FeVF6 (space group R-3) by r2SCAN+U -> phonon free energy at 50 K 55 meV/atom, phonon free energy at 100 K 53 meV/atom, phonon free energy at 200 K 43 meV/atom, phonon free energy at 298 K 24 meV/atom, phonon free energy at 600 K -71 meV/atom, phonon free energy at 1000 K -255 meV/atom
AlYb2Si2 (space group P4/mbm, tetragonal) by DFT-r2SCAN -> phonon free energy at 50 K 35 meV/atom, phonon free energy at 100 K 31 meV/atom, phonon free energy at 200 K 14 meV/atom, phonon free energy at 298 K -14 meV/atom, phonon free energy at 600 K -142 meV/atom, phonon free energy at 1000 K -371 meV/atom